DFT results

| Crystal | Symmetry | System | Functional | Remark | Result |
|---|---|---|---|---|---|
| monoclinic KGaH | C2/m | Cs_{K} center, 1 in 24 | DFT-r2SCAN | - | ΔE_sub 0.24 eV |
| Sc6InGa5 | Immm | neutral Sc vacancy (next to 6 Ga, 2 In and 6 Sc), 24-atom cell | DFT-HSE06 | - | N(E) within ~0.4 eV of EF 0.440 states/eV per atom |
| orthorhombic CaLaNi4In2 | Pmm2 | neutral La_{In} center (site 1 of 2), 32-atom cell, from the pure elements | DFT-HSE06 | doubtful: it includes the strain energy of another functional's geometry | formation enthalpy 1.16 eV |
| tetragonal Hf2VC3 | I4/mmm | (110) slab, 9.0 Å film | HSE12s+SOC | - | N(E) within ~0.2 eV of EF 0.226 states/eV per atom |